We ran r²SCAN on Y₃Ni₂Ag (P4/mmm) and found that its absorption of a small sphere in water (400 to 700 nm) is 26 μm²/μm³ and its absorption of a small sphere in water (700 to 1350 nm) is 8.3 μm²/μm³.